HSE06 predicts that an O vacancy near the interface of SiO2 on polar 4H-SiC surfaces (3.1 Å into the amorphous SiO2 from interface 1, the Si face, (0001), of 4H-SiC against SiO2, total charge 0, reaction: Si-Si + a free H atom → Si• + H-Si, or a bridge of H) (remark: one path at one site in one model; the reactants have a lower arrangement; not checked against measurements) has an Ea (forward) of 0.82 eV and a reaction energy (negative = exothermic) of -1.23 eV.